DFT results

1. Ni2CdBr6, two-dimensional (2D) nanosheet, uniaxial ΔL/L_0 = +2% along the in-plane direction orthogonal to a shortest lattice vector: DFT-PBEsol lateral strain ε_lat (in-plane) -0.503 %
2. AlSe, two-dimensional (2D) nanosheet, uniaxially strained by -0.75% along a shortest lattice vector: DFT-r2SCAN lateral strain ε_lat (in-plane) 0.063 %
3. NbWS3Se, two-dimensional (2D) nanosheet, uniaxial ΔL/L_0 = +0.75% along the in-plane direction orthogonal to a shortest lattice vector: DFT-PBE lateral strain ε_lat (in-plane) -0.184 %
4. Mo2SeS3, two-dimensional (2D) nanosheet, uniaxially strained by -0.8% along a shortest lattice vector: DFT-PBEsol lateral strain ε_lat (in-plane) 0.178 %
5. ReMoSe4, two-dimensional (2D) nanosheet, uniaxially strained by +2.25% along a shortest lattice vector: DFT-PBE lateral strain ε_lat (in-plane) -0.402 %
6. Hf3S4Se2, two-dimensional (2D) nanosheet, uniaxial ΔL/L_0 = -0.5% along the in-plane direction orthogonal to a shortest lattice vector: DFT-PBE lateral strain ε_lat (in-plane) 0.096 %
7. SnGeSeTe, two-dimensional (2D) nanosheet, uniaxially strained by +0.8% along a shortest lattice vector: rev-vdW-DF2 lateral strain ε_lat (in-plane) -0.672 %
8. HfTaSe2Te2, sheet, +4% uniaxial strain along a shortest lattice vector: DFT-PBEsol lateral strain ε_lat (in-plane) -0.855 %
9. SnGeS2Se2, two-dimensional (2D) nanosheet, uniaxially strained by +1% along a shortest lattice vector: DFT-r2SCAN lateral strain ε_lat (in-plane) -0.269 %
10. MoSnSe4, two-dimensional (2D) nanosheet, uniaxial ΔL/L_0 = +0.8% along the in-plane direction orthogonal to a shortest lattice vector: DFT-PBE lateral strain ε_lat (in-plane) -0.321 %
11. WMoS4, two-dimensional (2D) nanosheet, uniaxial ΔL/L_0 = +1.5% along the in-plane direction orthogonal to a shortest lattice vector: DFT-PBE lateral strain ε_lat (in-plane) -0.324 %
12. Mo2SSe3, two-dimensional (2D) nanosheet, uniaxially strained by +1.6% along a shortest lattice vector: DFT-PBEsol lateral strain ε_lat (in-plane) -0.360 %
13. Zr2Sn2SSe7, sheet, -1.2% uniaxial strain in its plane, at right angles to a shortest lattice vector: DFT-PBEsol lateral strain ε_lat (in-plane) 0.485 %
14. GeSe, sheet, +3% uniaxial strain along a shortest lattice vector: DFT-PBEsol lateral strain ε_lat (in-plane) -1.914 %
15. ReMoS2Te2, two-dimensional (2D) nanosheet, uniaxially strained by -2.4% along a shortest lattice vector: DFT-PBEsol lateral strain ε_lat (in-plane) 0.605 %
16. Mo2SeTe3, two-dimensional (2D) nanosheet, uniaxial ΔL/L_0 = +1% along the in-plane direction orthogonal to a shortest lattice vector: DFT-PBEsol lateral strain ε_lat (in-plane) -0.196 %
17. SnCuO2, two-dimensional (2D) nanosheet, uniaxially strained by +2% along a shortest lattice vector: DFT-PBEsol (remark: doubtful) lateral strain ε_lat (in-plane) -0.955 %
18. W2Se3Te, two-dimensional (2D) nanosheet, uniaxial ΔL/L_0 = +0.75% along the in-plane direction orthogonal to a shortest lattice vector: DFT-PBE lateral strain ε_lat (in-plane) -0.133 %
19. MoReSe3S, sheet, +1.2% uniaxial strain along a shortest lattice vector: DFT-PBEsol lateral strain ε_lat (in-plane) -0.234 %
20. BiScSeTe2, sheet, +4.8% uniaxial strain along a shortest lattice vector: DFT-PBEsol lateral strain ε_lat (in-plane) -1.045 %
21. TiSSe, sheet, -2.4% uniaxial strain in its plane, at right angles to a shortest lattice vector: DFT-PBEsol lateral strain ε_lat (in-plane) 0.530 %
22. NiFePBr, sheet, -0.8% uniaxial strain in its plane, at right angles to a shortest lattice vector: DFT-PBEsol lateral strain ε_lat (in-plane) 0.219 %
23. WTaS4, two-dimensional (2D) nanosheet, uniaxially strained by +3% along a shortest lattice vector: DFT-PBE lateral strain ε_lat (in-plane) -0.792 %
24. NiCoO4, two-dimensional (2D) nanosheet, uniaxially strained by -2% along a shortest lattice vector: DFT-PBEsol lateral strain ε_lat (in-plane) 0.563 %
25. WNbS2Se2, two-dimensional (2D) nanosheet, uniaxially strained by +1% along a shortest lattice vector: DFT-PBEsol lateral strain ε_lat (in-plane) -0.238 %
26. Ta2PdS3Se3, two-dimensional (2D) nanosheet, uniaxial ΔL/L_0 = +2.4% along the in-plane direction orthogonal to a shortest lattice vector: DFT-PBE lateral strain ε_lat (in-plane) -0.346 %
27. MoTiWS6, two-dimensional (2D) nanosheet, uniaxial ΔL/L_0 = +1% along the in-plane direction orthogonal to a shortest lattice vector: DFT-PBE lateral strain ε_lat (in-plane) -0.226 %
28. Ge4P2BrCl, two-dimensional (2D) nanosheet, uniaxial ΔL/L_0 = +3% along the in-plane direction orthogonal to a shortest lattice vector: DFT-PBEsol lateral strain ε_lat (in-plane) -0.381 %
29. Sb2Ge3O9, two-dimensional (2D) nanosheet, uniaxial ΔL/L_0 = +1% along the in-plane direction orthogonal to a shortest lattice vector: DFT-r2SCAN lateral strain ε_lat (in-plane) 0.191 %
30. SnHfSeS3, two-dimensional (2D) nanosheet, uniaxially strained by +2% along a shortest lattice vector: DFT-PBEsol lateral strain ε_lat (in-plane) -0.699 %
31. ZrHfSiGeTe8, two-dimensional (2D) nanosheet, uniaxially strained by -1% along a shortest lattice vector: DFT-PBE lateral strain ε_lat (in-plane) 0.100 %
32. MoWS2Se2, two-dimensional (2D) nanosheet, uniaxially strained by +1.6% along a shortest lattice vector: DFT-PBE lateral strain ε_lat (in-plane) -0.356 %